* dissociation of adsorbed cyclo[CH(SiH3)CHCHCHCH] into adsorbed Cp and adsorbed SiH3 on Ni/Si-terminated NiSi(010), with axes b < a < c: rev-vdW-DF2 r(Si···C) of the scissile bond in the transition structure 2.73 Å, absolute value of the transition-state imaginary frequency, frozen slab 251 cm⁻¹, q_Bader(ads) at the TS -1.14 e, zero-point energy contribution to the forward activation barrier -0.10 eV
* surface reaction cyclo[CH(SiH)CHCHCHCH]* → (Cp)* + SiH* over the (131) surface of C54-type TiSi2, Si/Ti-terminated, axis setting a < b < c: rev-vdW-DF2 r(Si···C) of the scissile bond in the transition structure 2.00 Å, absolute value of the transition-state imaginary frequency, frozen slab 9 cm⁻¹, q_Bader(ads) at the TS -0.62 e, zero-point energy contribution to the forward activation barrier -0.01 eV